Formula; Space group; Case; Theory; Computed band gap [eV]; experiment
AlGaTlP3; P3m1; on the lattice of InGaAlP3; HSE06; 1.4; -
Ca2AsCl; P4/mmm; -; PBEsol; 0.0; -
GaAuCaSr; R3m; on the lattice of SrCaRhGa; HISS+SOC; 0.0; -
Na3AsSe4; I-43m; -; HSE06; 1.7; -
Pb2GeSi; P3m1; on the lattice of Sn2GeSi; HSE06; 0.0; -
AlGaIn2P4; Pm; -; HSE06; 1.8; Al0.25Ga0.25In0.5P (alloy, F-43m): band gap = 2.25 eV (disordered alloy, at direct-indirect crossover composition)
Cd5S3SeTe; R3m; -; r²SCANh; 0.8; -
Al3GaPAs3; Amm2; -3% biaxial strain in the (001) plane; GLLB-SC; 1.9; -
Ta2Ru3; Fmmm; -; HSE06; 0.0; -
Ge2SeTe; R3m; +2% biaxial strain in the (0001) plane; LDA; 0.5; -
Mn2LuSi2; I4/mmm; -; PBEsol+DMFT; 0.0; -
Nb5Mo; P4/mmm; -; vdW-DF2; 0.0; -